Calculated properties

compound & space group & theory & volume per atom [A^3/atom] \\
\hline
AlBN$_2$ & R3m, no. 160 & PET-OMat-S (machine-learned potential) & 8 \\